DFT results

Na adatom on free-standing phosphorene by rev-vdW-DF2 (remark: depends on the cell's size; not checked against measurements) => binding energy of the free neutral atom to the sheet (positive if bound) 1.52 eV
freestanding 1T-HfS2 monolayer with one N adatom by DFT-HSE06 (remark: the same atoms are lower as another defect; not checked against measurements) => binding energy of the free neutral atom to the sheet (positive if bound) 1.50 eV
extra Ti atom on the surface of free-standing pentagonal monolayer PdSe2 by rev-vdW-DF2 (remark: not checked against measurements) => binding energy of the free neutral atom to the sheet (positive if bound) 5.70 eV
adatom of H on free-standing puckered monolayer SnS by r²SCAN+rVV10 (remark: not checked against measurements) => binding energy of the free neutral atom to the sheet (positive if bound) 1.04 eV
O_ad on free-standing ML 2H-MoSe2 by DFT-HSE06 (remark: the same atoms are lower as another defect; not checked against measurements) => binding energy of the free neutral atom to the sheet (positive if bound) 2.17 eV
Pd adatom on free-standing monolayer InSe by rev-vdW-DF2 (remark: not checked against measurements) => binding energy of the free neutral atom to the sheet (positive if bound) 2.85 eV
Ga adatom on free-standing monolayer GaSe by r²SCAN+rVV10 (remark: not checked against measurements) => binding energy of the free neutral atom to the sheet (positive if bound) 0.82 eV
Cl_ad on free-standing ML 2H-WS2 by rev-vdW-DF2 (remark: not checked against measurements) => binding energy of the free neutral atom to the sheet (positive if bound) 0.95 eV
free-standing h-BN monolayer with an W adatom by r²SCAN+rVV10 (remark: not checked against measurements) => binding energy of the free neutral atom to the sheet (positive if bound) 0.34 eV
freestanding 1T-HfSe2 monolayer with one O adatom by DFT-HSE06 (remark: the same atoms are lower as another defect; not checked against measurements) => binding energy of the free neutral atom to the sheet (positive if bound) 3.35 eV
Mo adatom on freestanding monolayer 2H-MoS2 under 2% biaxial tensile strain by r²SCAN+rVV10 (remark: the same atoms are lower as another defect; not checked against measurements) => binding energy of the free neutral atom to the sheet (positive if bound) 1.43 eV
an adatom of W on free-standing monolayer 2H-WSe2 by r²SCAN+rVV10 (remark: the same atoms are lower as another defect; not checked against measurements) => binding energy of the free neutral atom to the sheet (positive if bound) 1.91 eV
adatom of O on free-standing puckered monolayer SnSe by r²SCAN+rVV10 (remark: the same atoms are lower as another defect; depends on the cell's size; not checked against measurements) => binding energy of the free neutral atom to the sheet (positive if bound) 3.71 eV
F adatom on free-standing monolayer GaTe by DFT-HSE06 (remark: the same atoms are lower as another defect; not checked against measurements) => binding energy of the free neutral atom to the sheet (positive if bound) 2.28 eV
Y_ad on free-standing ML 2H-MoTe2 by r²SCAN+rVV10 (remark: not checked against measurements) => binding energy of the free neutral atom to the sheet (positive if bound) 2.02 eV
free-standing 1T-PtSe2 monolayer with an Ti interstitial inside the layer by rev-vdW-DF2 (remark: not checked against measurements) => binding energy of the free neutral atom to the sheet (positive if bound) 6.13 eV
free-standing 1T-PtS2 monolayer with an S interstitial inside the layer by rev-vdW-DF2 (remark: depends on the cell's size; the same atoms are lower as another defect; not checked against measurements) => binding energy of the free neutral atom to the sheet (positive if bound) 0.00 eV
interstitial of Ga within the atomic layer of free-standing single-layer GaS by rev-vdW-DF2 (remark: the same atoms are lower as another defect; not checked against measurements) => binding energy of the free neutral atom to the sheet (positive if bound) -0.44 eV
extra Ti atom on the surface of free-standing pentagonal monolayer PdS2 by r²SCAN+rVV10 (remark: not checked against measurements) => binding energy of the free neutral atom to the sheet (positive if bound) 6.20 eV
freestanding 1T-SnS2 monolayer with one C adatom by rev-vdW-DF2 (remark: the same atoms are lower as another defect; not checked against measurements) => binding energy of the free neutral atom to the sheet (positive if bound) 3.81 eV
adatom of S on free-standing puckered monolayer GeS by r²SCAN+rVV10 (remark: not checked against measurements) => binding energy of the free neutral atom to the sheet (positive if bound) 3.00 eV
H adatom on free-standing monolayer SnO by r²SCAN+rVV10 (remark: not checked against measurements) => binding energy of the free neutral atom to the sheet (positive if bound) 1.06 eV
an adatom of Au on free-standing monolayer antimonene (buckled honeycomb) by DFT-HSE06 (remark: depends on the cell's size; not checked against measurements) => binding energy of the free neutral atom to the sheet (positive if bound) 1.52 eV
Te_ad on free-standing ML 2H-WTe2 by rev-vdW-DF2 (remark: not checked against measurements) => binding energy of the free neutral atom to the sheet (positive if bound) 1.45 eV